Computed values

Crystal  Space group  System  Theory  Result  expt.
Hg₃Au₂  P4₁32  (210)-oriented surface  r2SCAN  surface energy σ 0.19 J/m2  -
Au2S  Pn-3m  -  r2SCANh  computed E_g (direct) 2.96 eV; crystal density 9.62 g/cm³; energy above the lowest-energy combination of other phases -59 meV/atom  density = 11 g/cm³ (cubic, 298 K)
PtCdBi  F-43m  -  r2SCAN+rVV10  computed VBM–CBM gap 0.00 eV  -
AuCsSiP₂  Cmme  -  r2SCAN  formation enthalpy -0.52 eV/atom  -
WLaB₄  Pbam  (110)-oriented surface  r2SCAN  surface energy σ 2.11 J/m2  -
Cu₂LaCaO₄  I4/mmm  -  r2SCAN, from the optical spectrum  free-carrier plasma frequency ω_p 3.68 eV  -
Al₂RhRu  Fm3̄m  (331)-oriented surface  PBEsol  surface energy σ 2.80 J/m2  -
Rh₂SrSb₂  P4/nmm  -  r2SCAN  computed VBM–CBM gap 0.00 eV  -